* Ho2SnI2 [R-3m]: r²SCAN+rVV10 enthalpy of formation -1.28 eV/atom
* Hf₄CN [I4₁md]: r2SCAN meta-GGA enthalpy of formation -1.04 eV/atom
* Hf2(CN2)N2 [P-3m1]: rev-vdW-DF2 enthalpy of formation -1.22 eV/atom
* Fe₂Mn₃Ge₃O₁₂ garnet: r²SCAN+U enthalpy of formation -1.91 eV/atom
* RhSr₂O₄ [I4/mmm]: r2SCAN meta-GGA enthalpy of formation -2.21 eV/atom
* LaCa₂N [P4/nmm]: r2SCAN meta-GGA enthalpy of formation -0.73 eV/atom
* Ag2CdGeO4 [I-4]: r2SCAN meta-GGA enthalpy of formation -1.02 eV/atom
* HgNd₂O₄ [C2/m]: r²SCAN+rVV10 enthalpy of formation -2.82 eV/atom
* Ag₂SrLi [P6₃/mmc]: r2SCAN meta-GGA enthalpy of formation -0.23 eV/atom
* SrGa2As2 [P2/m]: r2SCAN meta-GGA enthalpy of formation -0.79 eV/atom
* InSiSb [Imm2]: r²SCAN+rVV10 enthalpy of formation 0.02 eV/atom
* Ru₅Nb₂SiB₂ [P4/mbm]: r2SCAN meta-GGA enthalpy of formation -0.65 eV/atom
* W₂FeLi₂O₈ [P1̄]: r²SCAN+U enthalpy of formation -2.23 eV/atom
* Mn₅Na₄O₁₂ [C2/c]: r2SCAN meta-GGA enthalpy of formation -2.00 eV/atom
* SrSi₄O₉ [P321]: HSE06 hybrid DFT enthalpy of formation -2.93 eV/atom
* Sr2YTaO6 [P21/c]: r²SCAN+rVV10 enthalpy of formation -3.53 eV/atom
* Sn3Se4 [R-3m]: HSE06+D3 enthalpy of formation -0.42 eV/atom
* Sc₂C [P3̄m1]: r2SCAN meta-GGA enthalpy of formation -0.54 eV/atom
* Mo₃Ti₅ [C2/m]: r²SCAN+rVV10 enthalpy of formation -0.05 eV/atom
* GaPtLi₂ [F4̄3m]: r2SCAN meta-GGA enthalpy of formation -0.69 eV/atom
* TaTe2 [P63mc]: vdW-DF3-opt2 enthalpy of formation -0.32 eV/atom
* CdCu₂GeTe₃S [Cm]: r2SCAN meta-GGA enthalpy of formation -0.28 eV/atom
* Ca₂CN₂F₂ [P3̄m1]: r²SCAN+rVV10 enthalpy of formation -2.43 eV/atom
* HfNiAu [Pnma]: r2SCAN meta-GGA enthalpy of formation -0.48 eV/atom
* Ti10HgPbSb4 [I422]: r2SCAN meta-GGA enthalpy of formation -0.43 eV/atom
* V₂Mg₂O₇ [P1̄]: r2SCAN meta-GGA enthalpy of formation -2.77 eV/atom [expt.: formation enthalpy -2835.9 kJ/mol (triclinic, 298 K)]
* Li3AuS2 [Ibam]: HSE06 hybrid DFT enthalpy of formation -1.14 eV/atom
* MgCa₃Te₄ [Cmmm]: r²SCAN+rVV10 enthalpy of formation -1.67 eV/atom
* Mo₃BaO₁₀ [P2₁/c]: r²SCAN+U enthalpy of formation -2.22 eV/atom
* SnTiO₄ [Cmm2]: GGA-PBEsol enthalpy of formation -2.40 eV/atom
* Al₅NiFe [Amm2]: r2SCAN meta-GGA enthalpy of formation -0.32 eV/atom
* CrLa₂O₆ [C2/c]: r2SCAN meta-GGA enthalpy of formation -3.04 eV/atom